- orthorhombic CuInZrSe3 (Cmcm): DFT-HSE06 computed bandgap 0.8 eV
- hexagonal La5B3O13 (P63/m): DFT-r2SCAN average La Bader charge 2.20 e, average B Bader charge 2.42 e, average O Bader charge -1.40 e
- hexagonal Ti4NiInN2 (P-6m2): DFT-r2SCAN orbital-resolved DOS at EF for Ti 3d (eV⁻¹ per Ti atom) 0.88, orbital-resolved DOS at EF for Ni 3d (eV⁻¹ per Ni atom) 0.51, orbital-resolved DOS at EF for In 5s (eV⁻¹ per In atom) 0.013, orbital-resolved DOS at EF for In 5p (eV⁻¹ per In atom) 0.085, orbital-resolved DOS at EF for N 2p (eV⁻¹ per N atom) 0.076
- tetragonal GdNiBC (P4/nmm): DFT-r2SCAN unscreened Drude plasma frequency ħω_p 3.24 eV, minimum unscreened ħω_p over polarizations 2.89 eV, lowest plasmon excitation energy 15.72 eV, solar absorptance αs (opaque) 51 %, fraction of daylight transmitted by a 10-nm-thick film 27 %, hyperbolic bandwidth 0.00 eV
- monoclinic Sn3Te2I2 (C2/m): r2SCAN+rVV10 shifted to the HSE06 gap RI at 589 nm (along b) 5.13, n (λ = 589 nm, E at 41° to c) 4.60, real part of the refractive index at 589 nm with the electric field 32° off the a axis 5.82
- tetragonal Tl2MgSnS4 (I-42m): DFT-HSE06 computed lowest direct bandgap 1.36 eV, computed Eg^SOC 1.15 eV, computed Eg^dir (with SOC) 1.15 eV
- ScHfNb2C4 (R3m): DFT-r2SCAN (remark: metallic, and in good metals electrons carry most of the heat) B/G 1.33, longitudinal sound velocity 7.93 km/s, transverse elastic wave velocity vt 4.86 km/s, Debye sound velocity vD 5.37 km/s, Debye temperature 701 K, minimum lattice thermal conductivity 1.9 W m-1 K-1
- tetragonal Zn8In (I4/mmm): DFT-r2SCAN ΔHf 0.1 eV/atom
- trigonal Pt2HfO6 (P-31m): DFT-r2SCAN electron band mass 1.00 m0
- hexagonal HgTaSe2 (P-6m2): r2SCAN+rVV10 magnetic moment per atom 0.2 μB/atom
- orthorhombic Tb(SeO3)Cl (Pnma): DFT-r2SCAN compression modulus 43 GPa
- rhombohedral CrSn3Se6 (R3): r2SCAN+rVV10 avg. Bader vol. (Cr) 10.9 Å³, avg. Bader vol. (Sn) 20.9 Å³, avg. Bader vol. (Se) 30.2 Å³
- Ac5Zr2O12 (C2/m): DFT-r2SCAN nearest-neighbour Zr–O distance 2.08 Å, nearest-neighbour Ac–O distance 2.51 Å
- tetragonal Zr2Pd3Cu (P4mm): DFT-r2SCAN interband contribution to ε2 at 3 eV 15, interband contribution to ε2 at 5 eV 12
- Na3Sr2EuBiP2 (Amm2): r2SCAN+rVV10 zz component of the P electric-field-gradient tensor in its principal axis system -0.24 ×10²¹ V/m², EFG asymmetry (P) 0.38
- orthorhombic Sc4C2S (Cmcm): DFT-r2SCAN relative change in magnetic moment per unit volumetric strain, (dM/M)/(dV/V) 0.29, bulk modulus (K) 119 GPa